PBEsol on HSE06 geometries predicts that Mn replacing Ga complexed with a vacant Ga site (MnGa–VGa) in gallium nitride GaN (charge +2, spin 5/2, about Cs symmetry, nucleus: Ga with 4 N at 1.92 to 2.00 Å, 3.17 Å from the atom with the most spin, mean of 2 alike) (remark: a state with opposed spins is lower; the ground state is unsure; not a gapped ground state in this method; the isotropic part lacks core polarization) has an isotropic hf interaction constant a of ⁶⁹Ga of 12.0 MHz and a ⁶⁹Ga anisotropic hyperfine parameter b (A∥ = a + 2b) of 1.09 MHz.
PBEsol on HSE06 geometries gives C on O's site next to interstitial Li in β-Ga2O3 in C2/m (charge 0, spin 1/2, on the O site with 4 Ga at a mean 2.01 Å, about C1 symmetry, nucleus: Ga with 5 O at 1.92 to 2.12 Å and 1 C at 2.23 Å, 2.23 Å from the atom with the most spin) (remark: this charge is never the stable one; the isotropic part lacks core polarization) an isotropic hf interaction constant a of ⁶⁹Ga of 309 MHz and a ⁶⁹Ga anisotropic hyperfine parameter b (A∥ = a + 2b) of 25.6 MHz.